Computed values

trigonal Fe2Te in #164, two-dimensional structure, 1 layer thick | rVV10 | net magnetic moment μ 1.16 μB/atom
tetragonal Ta3Mo2Fe in #123, (110) slab, 8.9 Å slab | DFT (PBEsol) | net magnetic moment μ 0.11 μB/atom